[DFT-LDA] NaCl-type Ga0.75Sc0.25N with O substituting 6.25% of the anions, charge-balanced by vacancies on 2.08% of the cation sites, fully relaxed Ga35Sc12N45O3 supercell, one special quasi-random structure (remark: the same calculation in r2SCAN+rVV10 missed its lab check): total energy relative to the wurtzite structure = 395.6 meV per formula unit
[DFT (r2SCAN)] a-InGaZnO4 at a low density of 5.24 g/cm³, Zn atom (bonded to 4 O at 1.89 to 1.98 Å), defect-free, melt-quenched sample 5 (remark: such values missed their lab check; a learned potential made the glass): C_Q (e²qQ/h) of ⁶⁷Zn = 21.4 MHz, ηQ = 0.55
[DFT (r2SCAN)] Mo5Si3 (pentamolybdenum trisilicide) [No. 140], off-center Cl on the Mo site, Mo on Wyckoff site 16k: relaxation volume in a 192-site supercell = 7.1 Å^3, minimum interatomic distance between the defect atom and Mo = 2.29 Å, off-center displacement of the Cl defect atom = 0.76 Å, Bader net charge of the chlorine atom forming the defect = -0.71 e
[harmonic transition-state theory on RPBE//rev-vdW-DF2] elementary step CH3CHCH* → CH3CCH* + H* at the Hf/N-terminated (100) surface of HfN (remark: the program warned about an electronic state): log10(kf/s⁻¹) at 200 °C = 1.5, log10(kf/s⁻¹) at 300 °C = 3.4, log10(kf/s⁻¹) at 400 °C = 4.8, log10 of the backward rate constant in site⁻¹ s⁻¹ at 300 °C and unit coverages = 3.8
[RPBE on rescaled r²SCAN geometries] CoSi2 (cobalt disilicide) [No. 225], isolated [100] nanowire with a diameter of 0.6 nm, made, wire stoichiometry Co4Si8, 12 atoms in the 1D unit cell (remark: not checked against measurements; partly reconstructed from the ideal cut): excess energy with respect to bulk at 0 K = 0.912 eV atom⁻¹, excess energy per unit nominal surface area at 0 K = 1.71 J/m2
[PBE0-D3(BJ)//ωB97X-D3(BJ)] the gas-phase dissociative ionization e⁻ + VMe4 → VMe3 + CH3⁺ + 2 e⁻ (remark: not checked against measurements): Eth (thermochemical, 0 K) = 12.17 eV
[DFT (r2SCAN)] amorphous In-Ga-Zn oxide (In:Ga:Zn = 2:1:2), Zn atom (bonded to 4 O; 3.33 Å from the defect) at interstitial H (charge -1; as a hydroxyl; nearest metals In at 2.6 Å, In at 2.6 Å, Zn at 2.7 Å, Zn at 2.8 Å and Zn at 3.0 Å) (remark: such values missed their lab check; a learned potential made the glass; it may ionize in a larger cell; metals trap two of the electrons, and in HSE06 such forms are almost never as stable as charge +1; includes a lasting rearrangement of the glass): C_Q (e²qQ/h) of ⁶⁷Zn = 27.2 MHz, ηQ = 0.38
[B3LYP-D4/C-PCM] first transition state in the aqueous cleavage of the Si-Si bond of SiH(SiH3)(OH)-SiH3 (a cluster model of silicon) by F⁻, 3 further explicit waters, etchant at 1 mol/L, associative path; at this point: Si-F forms: Si–Si distance to the leaving group = 2.349 Å, imaginary frequency magnitude = 86 cm⁻¹, Si-F distance (forming bond) = 2.118 Å, bond angle between the attacking and departing groups = 81 deg
[r²SCAN on PBEsol geometries] Al3Ni [Pnma], randomly placed Ni atoms on Al sites, 6.2 per 100 lattice sites, or 8% of the Al sites (remark: the lattice partly rebuilt itself on relaxing; a cell changed shape, which a film might not allow): density of states at the Fermi level = 0.32 states/(eV atom)
[CCSD(T)//ωB97X-D3(BJ)] dissociative ionization of gaseous PbOF2 into PbF2 + O⁺ + 2 e⁻ by electron impact (remark: not checked against measurements): Eth (thermochemical, 0 K) = 14.08 eV
[HSE06 on r²SCAN geometries] a-In–Ga–Zn–O with cation ratio In:Ga:Zn = 1:3:6, Zn atom (bonded to 4 O and 1 H; to 4 O without the defect; 1.75 Å from the defect) at an O vacancy holding one H (charge -1; as H on metal; the missing O was bonded to 1 Ga and 3 Zn; nearest metals Zn at 1.4 Å, Zn at 1.4 Å, Zn at 1.6 Å, Zn at 3.4 Å and Zn at 3.4 Å) (remark: such values missed their lab check; a learned potential made the glass; metals trap two of the electrons, and in HSE06 such forms are almost never as stable as charge +1): C_Q (e²qQ/h) of ⁶⁷Zn = 9.2 MHz
[transition-state theory with Eckart tunneling on ωB97M-V//ωB97X-D3(BJ)] reaction Al(CH3)3(g) + SiHCl3(g) → Al(SiCl3)(CH3)2(g) + CH4(g) (remark: not checked against measurements): log10 k at 100 °C (high-pressure limit, k in cm³ molecule⁻¹ s⁻¹) = -31.2, log10 k at 200 °C (high-pressure limit, k in cm³ molecule⁻¹ s⁻¹) = -27.8, log10 k at 300 °C (high-pressure limit, k in cm³ molecule⁻¹ s⁻¹) = -25.5, log10 k at 400 °C (high-pressure limit, k in cm³ molecule⁻¹ s⁻¹) = -23.8
[r²SCAN+rVV10] bare amorphous Al2O3 surface, reaction Al* + 3 HCl(g) + NH3(g) → Al vacancy holding 3 H + AlCl3(NH3)(g) at a top Al atom (originally bonded to 3 O), 1.11 nm² surface cell (remark: not checked against measurements; one patch of a glass that a learned potential made): ΔE_rxn per atom removed (overall reaction) = -3.83 eV
[r²SCAN+rVV10//rev-vdW-DF2] reaction Zr(cyclo[CCHCHCHCH])(N(CH3)2)3* → Zr(N(CH3)2)3* + cyclo[CCHCHCHCH]* on Si-terminated ZrSi2(021) (axes c < a < b) (remark: the same calculation in rev-vdW-DF2 missed its lab check): reaction barrier measured from the adsorbed reactant = 1.31 eV
[r²SCAN-D4//ωB97X-D3(BJ)] gas-phase ion-pair formation e⁻ + Me2SO → CH3S(O)CH2⁺ (rearranged) + H⁻ + e⁻, parent molecule: dimethyl sulfoxide (remark: not checked against measurements): Eth (thermochemical, 0 K) = 10.85 eV
[transition-state theory on HSE06-D3(BJ)//r²SCAN+rVV10] (101)-oriented α-cristobalite SiO2 with single ≡Si–OH groups at a surface concentration of 4.9 nm⁻², reaction O-H* + Ru(EtCp)2 → O-Ru(EtCp)* + EtCpH (Ru(EtCp)2 = bis(ethylcyclopentadienyl)ruthenium) at a full inhibitor layer of (dimethylamino)trimethylsilane (bound by SiMe3(NMe2) + H* → SiC3H9* + C2H7N; 2.5 per nm²), less one molecule per cell,, in-plane cell area 1.63 nm², pressure of the gas 10 Pa (remark: not checked against measurements; the separated products may be too high; with estimated vibrations): Ea for desorption of the gaseous product (Arrhenius, 250 °C) = 0.99 eV, decadic logarithm of the rate constant for release of the gaseous product from the surface in s⁻¹ at 250 °C = 8.2
[DFT (r2SCAN)] tungsten at the coincidence-lattice interface of ruthenium (0001) with the nitrogen-terminated (111) face of TiN, A = 1.01 nm² per solute, coincidence lattice of 16:13 surface meshes, azimuthal rotation 13.9°, TiN strained by 0.3% and 0.3% (remark: not checked against measurements; an idealized interface, with no sites tried inside the TiN): minimum segregation energy over all sites, relative to a substitutional site in bulk Ru (negative if bound) = -0.87 eV
[r²SCAN+rVV10 + harmonic transition-state theory on rescaled r²SCAN geometries and vibrations] Nb (columbium) [No. 229], migration of the N interstitial, exposed to N2 at 1 bar, extrapolated from infinite dilution, ignoring compound formation (remark: the same calculation in r2SCAN missed its lab check on diffusivities; beyond the dilute limit, so only a formal value): log₁₀ of the permeability Φ (atoms m⁻¹ s⁻¹) at 100 °C = 38.3, log₁₀ of the permeability Φ (atoms m⁻¹ s⁻¹) at 400 °C = 29.3, log₁₀ of the permeability Φ (atoms m⁻¹ s⁻¹) at 800 °C = 25.2
[transition-state theory on r²SCAN+rVV10] trigonally bonded (sp²) a-BN, one Xe atom (remark: not checked against measurements; the glass is a bond-switching model; uncertain by an order of magnitude or more; a real film may be far more permeable): lg P at 25 °C (permeability P in mol/(m·s·Pa), dilute permeant, median over 5 cells) = -95.5, lg P at 200 °C (permeability P in mol/(m·s·Pa), dilute permeant, median over 5 cells) = -65.5, lg P at 400 °C (permeability P in mol/(m·s·Pa), dilute permeant, median over 5 cells) = -50.3
[transition-state theory on optB88-vdW//r²SCAN+rVV10] pristine TiN(100), reaction Zr(NMe2)4 → C8H23N4Zr* + H* (by C-H scission, on the surface's metal atoms; Zr(NMe2)4 = tetrakis(dimethylamido)zirconium) at a full inhibitor layer of butanethiol (bound by BuSH → C4H9S* + ½ H2; 5.6 per nm²), in-plane cell area 1.78 nm², pressure of the gas 10 Pa (remark: not checked against measurements; from a constrained structure, not a true saddle; the final products' energy is unknown; the inhibitors move aside, over an unknown barrier; the reference layer relaxed to a lower form; with estimated vibrations): log10 of the net rate per site in s⁻¹ at 150 °C, ignoring competing reactions = -58.2, log10 of the net rate per site in s⁻¹ at 250 °C, ignoring competing reactions = -48.5, log10 of the net rate per site in s⁻¹ at 350 °C, ignoring competing reactions = -41.9
[ωB97M-V//ωB97X-D3(BJ)] the gas-phase ion-pair formation e⁻ + MoCpF → MoCp⁺ + F⁻ + e⁻ (remark: not checked against measurements): Eth (thermochemical, 0 K) = 8.91 eV
[r²SCAN+rVV10] antipolar orthorhombic (Pbca) HfO2 with Si on 6.25% of the cation sites and uncompensated vacancies on 3.12% of the O sites, stress-free, one quasi-random Hf30Si2O62 cell: CN_eff(Si) = 3.2, d_mean(Si), bond length = 1.772 Å, CN_eff(Hf) = 6.7, d_mean(Hf), bond length = 2.128 Å, CN_eff(O) = 3.2, d_mean(O), bond length = 2.097 Å
[transition-state theory on rev-vdW-DF2//r²SCAN+rVV10] pristine Mo(110), bis(cyclopentadienyl)dihydridomolybdenum adsorbed on a full inhibitor layer of aniline (bound by aniline → C6H6N* + ½ H2; 2.6 per nm²), less one molecule per cell,, in-plane cell area 1.54 nm², pressure of the gas 10 Pa (remark: not checked against measurements; with estimated vibrations): log10 of the equilibrium fractional coverage of the molecular (non-dissociated) precursor state at 250 °C, ignoring its reactions = 0.0
[scalar-relativistic MP2] an isolated pair of neutral B and Ag atoms, lowest electronic state found, relative to the separate atoms (remark: not checked against measurements): interatomic potential at 0.4 Å = 922.1 eV, interatomic potential at 0.45 Å = 672.3 eV, interatomic potential at 0.5 Å = 503.9 eV, interatomic potential at 0.6 Å = 295.7 eV, interatomic potential at 0.7 Å = 170.3 eV, interatomic potential at 0.8 Å = 97.80 eV
[r²SCAN+rVV10 on r²SCAN geometries] added magnesium atom in densified amorphous SiO2, q = +1 e, Fermi level in mid-gap, arithmetic mean over the global-minimum sites of the cells (remark: not checked against measurements; the glass is a bond-switching model; charge or spin leaves the guest in some cells): formation energy in the Mg-rich limit (bulk Mg reference) = 0.37 eV, solution energy relative to an isolated Mg atom = -1.45 eV
[PBE0-D3(BJ) on r²SCAN+rVV10 geometries] silicon-rich amorphous SiN:H containing 13 at.% hydrogen (modeled as Si52N56H16), reaction Si-N + H2 → Si-H + H-N of one molecule with one Si-N bond, at one 1.79 Å bond picked for a low product, with the attacked Si bonded to 3 N and 1 Si, and the leaving N to 3 Si at angles of 111° and 128° to the bond (remark: not checked against measurements; the glass is a bond-switching model): initial-state energy (molecule next to the bond) referenced to the free gas and the bare glass = 0.08 eV
[hybrid DFT (HSE06)] m-hafnium dioxide, Au interstitial, charge 0, spin 1/2, about C1 symmetry, nucleus: O with 3 Hf at 2.15 to 2.31 Å and 1 Au at 2.17 Å, 2.17 Å from the atom with the most spin (remark: this charge is never the stable one): isotropic ¹⁷O HFCC = -25.2 MHz, anisotropic ¹⁷O hyperfine coupling constant b (A∥ = a + 2b) = -12.4 MHz, CQ(¹⁷O) = -2.97 MHz, quadrupolar asymmetry parameter ηQ = 0.49, integrated spin magnetization in the atom's Voronoi volume = 0.068 electrons, Ns↑ − Ns↓ in the atom's PAW sphere = 0.003 electrons
[transition-state theory on r²SCAN+rVV10] clean C54-TiSi2(001) surface, reaction Hf(NMe2)4 → Hf(NMe2)3* + NMe2* (Hf(NMe2)4 = tetrakis(dimethylamido)hafnium) at a full inhibitor layer of aniline (bound by aniline → C6H6N* + H*; 4.5 per nm²), in-plane cell area 1.57 nm², pressure of the gas 10 Pa (remark: not checked against measurements; from a constrained structure, not a true saddle; other bonds change too; the final products' energy is unknown; the slab has a lower form; with estimated vibrations): log10 of the net rate per site in s⁻¹ at 150 °C, ignoring competing reactions = -56.7, log10 of the net rate per site in s⁻¹ at 250 °C, ignoring competing reactions = -47.3, log10 of the net rate per site in s⁻¹ at 350 °C, ignoring competing reactions = -40.8
[DFT (r2SCAN)] AuLa [No. 62], r2SCAN-optimized geometry with lattice parameters b < c < a: ⟨vF⟩ = 3.70 ×10⁵ m/s
[r²SCAN+rVV10] sulfur interstitial embedded in the layer of an unsupported 1T-ZrS2 monolayer (remark: the same atoms are lower as another defect; depends on the cell's size; not checked against measurements): E_f^0 referenced to α-sulfur = 3.25 eV, E_form of the neutral defect, Zr-rich = 5.85 eV, E_form of the neutral defect, S-rich = 3.25 eV
[rev-vdW-DF2] CH3C(O)CHCHCHCH on Rh(211): net Bader charge of the adsorbate = -0.53 e, work-function difference between the surface with and without the adsorbate, one adsorbate per 1.07 nm² = -0.55 eV, highest-frequency harmonic mode of the adsorbate = 3037 cm⁻¹
[harmonic transition-state theory on r²SCAN+rVV10//rev-vdW-DF2] HCN(ads) → CN(ads) + H(ads) on tetragonal MoSi2(110) (Mo/Si termination) (remark: the same calculation in rev-vdW-DF2 missed its lab check on barriers; a much lower path may exist): log10(kf/s⁻¹) at 200 °C = -2.4, log10(kf/s⁻¹) at 300 °C = 0.5, log10(kf/s⁻¹) at 400 °C = 2.5, log10 of the backward rate constant in site⁻¹ s⁻¹ at 300 °C and unit coverages = 6.8, log10 of the reactive sticking probability at 300 °C = 0.0